DFT results

- CsCl-type LaZn (Pm-3m, #221), point defect Li_Zn, sublattice concentration 1/16: PET-OMat-S (machine-learned potential) substitution energy 0.73 eV
- Ge1 O6 Si2 (C2, #5), point defect B_Si, sublattice concentration 1/8: PBE substitution energy 4.12 eV
- W2Mo2S7Se (Cm), P substituting for S (site 4 of 7), 1 in 14: PBE (remark: doubtful: it includes the strain energy of another functional's geometry) substitution energy 1.73 eV
- Ge3Si3N8 (Pm), C substituting for N (site 3 of 8), 1 in 16: PBE (remark: doubtful: it includes the strain energy of another functional's geometry) substitution energy 3.11 eV
- Mn1 O1 (R-3m, #166), point defect N_O, sublattice concentration 1/14: r²SCAN substitution energy 3.49 eV
- In2 N5 Sc3 (R-3m, #166), point defect Al_In, sublattice concentration 1/6: SevenNet-0+D3(BJ) (machine-learned potential) substitution energy -2.51 eV
- S3 Se1 Sn2 (P3m1, #156), point defect Cl_Se, sublattice concentration 1/4: PET-OMat-S (machine-learned potential) (remark: doubtful: it includes the strain energy of another functional's geometry) substitution energy -0.95 eV
- B1 Mg1 Na1 O3 (C2/c, #15), point defect Pb_Na, sublattice concentration 1/6: LDA (remark: doubtful: it includes the strain energy of another functional's geometry) substitution energy 4.09 eV
- Al4 Cu1 Ni1 (P3m1, #156), point defect Si_Al (next to 3 Ni), sublattice concentration 1/16: PET-OMat-S (machine-learned potential) substitution energy 0.29 eV
- B3 AlP, point defect Pb_Al, sublattice concentration 1/16: PET-OMat-S (machine-learned potential) substitution energy 2.22 eV
- Ni1 Pt1 Si2 Ti2 (Pmn21, #31), point defect Pd_Pt, sublattice concentration 1/4: PBEsol substitution energy 0.53 eV
- HfSnS2Se2 (P3m1), I substituting for S (next to 3 Hf), 1 in 8: PET-OMAD-S+D3(BJ) (machine-learned potential) substitution energy 0.53 eV
- Al6 Cu2 Ru1 (P-3m1, #164), point defect Pd_Cu, sublattice concentration 1/8: PBE (remark: doubtful: it includes the strain energy of another functional's geometry) substitution energy -1.30 eV
- C1 N1 Ti1 V1 (R3m, #160), point defect Fe_Ti, sublattice concentration 1/7: AM05 (remark: doubtful: it includes the strain energy of another functional's geometry) substitution energy 3.79 eV
- beta-Si3N4, point defect Ga_Si, sublattice concentration 1/12: MACE-MPA-0 (machine-learned potential) substitution energy 3.08 eV
- As2 Ga3 P1 (P3m1, #156), point defect Se_P, sublattice concentration 1/4: PBE (remark: doubtful) substitution energy 0.31 eV